First-principles data

Formula; Method; Remark; Result
amorphous Nb94Si6 oxide; r²SCAN+rVV10; a learned potential made the glass; "mean coordination of the cations 5.36; mean bond length 1.930 Å; formation energy -2.84 eV/atom"
amorphous Si65Y27Al8 oxide; r²SCAN+rVV10; a learned potential made the glass; "density 3.181 g/cm³; Young's modulus 80.0 GPa; mean coordination of the cations 4.66; mean bond length 1.895 Å; formation energy -3.21 eV/atom"
a-SiO2-La2O3-ZrO2 (24.2 mol% La2O3 and 13.7 mol% ZrO2, balance SiO2); r2SCAN; a learned potential made the glass; static dielectric constant 12.9
amorphous Zn59Ge21Hf14Sn6 oxide; r²SCAN+rVV10; a learned potential made the glass; "density 6.049 g/cm³; Young's modulus 97.8 GPa; mean coordination of the cations 4.68; mean bond length 1.975 Å; formation energy -2.01 eV/atom"